{"compound": "GeBr4", "space_group": "I-43m, cubic", "method": "r²SCAN+rVV10", "density [g/cc]": 3.32, "cohesive energy Ec [eV/atom]": 2.63}
{"compound": "Na2CuAuO4", "space_group": "P2/m, monoclinic", "method": "r²SCAN+U", "calculated smallest valence-to-conduction band separation at the same k-point [eV]": 1.39}
{"compound": "Au2In3Sn", "space_group": "P-4m2", "method": "r²SCAN, from the Fermi surface", "mean free-carrier plasma frequency ωpl [eV]": 6.23}
{"compound": "ThRuAsO(114) surface", "space_group": "P4/nmm, tetragonal", "method": "r²SCAN", "surface energy γ [J m-2]": 1.29}
{"compound": "W3TeSe4S", "space_group": "Cm, monoclinic", "method": "r²SCAN+rVV10", "elastic shear modulus [GPa]": 33, "E [GPa]": 81}
{"compound": "Na3MgBiSe", "space_group": "Cc, monoclinic", "method": "r²SCAN+rVV10", "density [g/cc]": 3.81, "decomposition energy (negative if stable) [meV atom⁻¹]": 82, "cohesive energy Ec [eV/atom]": 2.55}
{"compound": "Ge(TeO3)2(011) surface", "space_group": "P21/c, monoclinic", "method": "r²SCAN+rVV10", "surface energy γ [J m-2]": 0.69}
{"compound": "Mn2FeN3", "space_group": "I4/mmm", "system": "(110) surface", "method": "r²SCAN", "WF [eV]": 3.79}
{"compound": "GeV2O6", "space_group": "P-1, triclinic", "method": "r²SCAN+U", "calculated smallest valence-to-conduction band separation at the same k-point [eV]": 0.89}
{"compound": "Cd6Sn5As12", "space_group": "I-43m, cubic", "method": "r²SCAN+rVV10", "volume per atom [Å³ per atom]": 30.9}
{"compound": "BeSiS3", "space_group": "P-42m, tetragonal", "method": "GW (G0W0@r²SCAN)", "calculated band gap [eV]": 4.15}
{"compound": "Li3Zn2Sn4", "space_group": "P63/mmc, hexagonal", "method": "r²SCAN, Reuss's bound at 300 K", "r2SCAN Reuss-averaged bulk modulus at 300 K [GPa]": 42.4}